Calculated properties

Crystal & Space group & System & Functional & Remark & Trap level Et − Ev (2+/+) [eV] & Trap depth Ec − Et (2+/+) [eV] & Trap level Et − Ev (+/0) [eV] & Trap depth Ec − Et (+/0) [eV] & Trap level Et − Ev (0/2-) [eV] & Trap depth Ec − Et (0/2-) [eV] \\
\hline
Cu2BeSiS4 & #121 & antisite Si on the Be sublattice & r2SCAN with HSE06 band edges & further charges may be stable & 0.96 & 1.75 & 1.29 & 1.42 & 2.01 & 0.70 \\